compound & symmetry & system & functional & remark & result \\
\hline
diniobium nitride & P-31m, No. 162 & tungsten diffusing by the vacancy mechanism, on Nb's site, paired with a vacancy of Nb, rich limits set by the pure elements or spontaneous vacancies, ignoring other compounds & r2SCAN & this method missed its lab check; diffusion in real samples may be far faster & activation energy of diffusion with equilibrium vacancies (Nb-rich) 6.34 eV; activation energy of diffusion with equilibrium vacancies (N-rich) 4.76 eV \\
tungsten & Im-3m, No. 229 & aluminum diffusing by the vacancy mechanism, on W's site, paired with a vacancy of W & RPBE on r²SCAN geometries & the same calculation in r2SCAN missed its lab check on differences between solutes & activation energy of diffusion with equilibrium vacancies 4.91 eV; activation energy of diffusion at a fixed vacancy concentration 1.67 eV \\
titanium disilicide & Fddd, No. 70 & nickel diffusing by the vacancy mechanism, on Ti's site, paired with a vacancy of Ti, axes a < b < c, rich limits set by the pure elements or spontaneous vacancies, ignoring other compounds & r2SCAN & this method missed its lab check; an upper bound; may be too low, as another hop didn't converge; diffusion in real samples may be far faster & activation energy of diffusion with equilibrium vacancies (Ti-rich) 7.79 eV; activation energy of diffusion with equilibrium vacancies (Si-rich) 6.20 eV \\
nickel monoaluminide & Pm-3m, No. 221 & titanium diffusing by the vacancy mechanism, on Ni's site, paired with a vacancy of Ni, rich limits set by the pure elements or spontaneous vacancies, ignoring other compounds & RPBE on r²SCAN geometries & the same calculation in r2SCAN missed its lab check; an upper bound; diffusion in real samples may be far faster & activation energy of diffusion with equilibrium vacancies (Ni-rich) 3.35 eV; activation energy of diffusion with equilibrium vacancies (Al-rich) 2.30 eV \\
AlTiN2 & I41/amd, No. 141 & vacancy-assisted diffusion of substitutional Au on N sites, an ordered alloy & PBEsol on r²SCAN geometries & the same calculation in r2SCAN missed its lab check; diffusion in real samples may be far faster & activation energy of diffusion with equilibrium vacancies (against N2) 6.34 eV \\
HfN & Fm-3m & Al migration by the vacancy mechanism, on Hf's site, paired with a vacancy of Hf, rich limits set by the pure elements or spontaneous vacancies, ignoring other compounds & r2SCAN & this method missed its lab check; diffusion in real samples may be far faster & activation energy of diffusion with equilibrium vacancies (Hf-rich) 4.94 eV; activation energy of diffusion with equilibrium vacancies (N-rich) 4.05 eV \\
titanium nitride & Fm-3m, No. 225 & cobalt diffusing by the vacancy mechanism, on Ti's site, paired with a vacancy of Ti, rich limits set by the pure elements or spontaneous vacancies, ignoring other compounds & r2SCAN & this method missed its lab check; diffusion in real samples may be far faster & activation energy of diffusion with equilibrium vacancies (Ti-rich) 5.31 eV; activation energy of diffusion with equilibrium vacancies (N-rich) 3.10 eV \\
zirconium nitride & Fm-3m, No. 225 & tin diffusing by the vacancy mechanism, on N's site, paired with a vacancy of N, rich limits set by the pure elements or spontaneous vacancies, ignoring other compounds & RPBE on r²SCAN geometries & the same calculation in r2SCAN missed its lab check; diffusion in real samples may be far faster & activation energy of diffusion with equilibrium vacancies (Zr-rich) 2.62 eV; activation energy of diffusion with equilibrium vacancies (N-rich) 4.59 eV \\
titanium trialuminide & I4/mmm, No. 139 & tin diffusing by the vacancy mechanism, on Al's site, paired with a vacancy of Al, rich limits set by the pure elements or spontaneous vacancies, ignoring other compounds & RPBE on r²SCAN geometries & the same calculation in r2SCAN missed its lab check; an upper bound; diffusion in real samples may be far faster & activation energy of diffusion with equilibrium vacancies (Ti-rich) 2.36 eV; activation energy of diffusion with equilibrium vacancies (Al-rich) 2.88 eV \\
rhenium & P63/mmc, No. 194 & ruthenium diffusing by the vacancy mechanism, on Re's site, paired with a vacancy of Re & r2SCAN & this method missed its lab check on differences between solutes & activation energy of diffusion with equilibrium vacancies 5.15 eV; activation energy of diffusion at a fixed vacancy concentration 1.90 eV \\
molybdenum & Im-3m, No. 229 & molybdenum vacancy migration, self-diffusion & PBEsol on r²SCAN geometries & - & activation energy of diffusion with equilibrium vacancies 4.21 eV \\
ruthenium aluminide & Pm-3m, No. 221 & magnesium diffusing by the vacancy mechanism, on Ru's site, paired with a vacancy of Ru, rich limits set by the pure elements or spontaneous vacancies, ignoring other compounds & optB86b-vdW on r²SCAN geometries & the same calculation in r2SCAN missed its lab check; an upper bound; diffusion in real samples may be far faster & activation energy of diffusion with equilibrium vacancies (Ru-rich) 3.72 eV; activation energy of diffusion with equilibrium vacancies (Al-rich) 2.46 eV \\
Ti2AlN & P63/mmc, No. 194 & silicon diffusing by the vacancy mechanism, on Al's site, paired with a vacancy of Al & PBEsol on r²SCAN geometries & the same calculation in r2SCAN missed its lab check; diffusion in real samples may be far faster & activation energy of diffusion with equilibrium vacancies (against bulk Al) 3.83 eV \\
TiTaN2 & I41/amd, No. 141 & migration of the Ni_N–Vac_N pair, an ordered alloy & PBEsol on r²SCAN geometries & the same calculation in r2SCAN missed its lab check; diffusion in real samples may be far faster & activation energy of diffusion with equilibrium vacancies (against N2) 4.82 eV \\
copper dialuminide & I4/mcm, No. 140 & gallium diffusing by the vacancy mechanism, on Al's site, paired with a vacancy of Al, rich limits set by the pure elements or spontaneous vacancies, ignoring other compounds & RPBE on r²SCAN geometries & the same calculation in r2SCAN missed its lab check; an upper bound; diffusion in real samples may be far faster & activation energy of diffusion with equilibrium vacancies (Cu-rich) 1.59 eV; activation energy of diffusion with equilibrium vacancies (Al-rich) 1.82 eV \\
niobium & Im-3m, No. 229 & molybdenum diffusing by the vacancy mechanism, on Nb's site, paired with a vacancy of Nb & r2SCAN & this method missed its lab check on differences between solutes & activation energy of diffusion with equilibrium vacancies 3.95 eV; activation energy of diffusion at a fixed vacancy concentration 1.16 eV \\